PET-OMAD-S (machine-learned potential) predicts that RbKMg2BiSb in Imm2 has an E$_{form}$ of -0.54 eV per atom.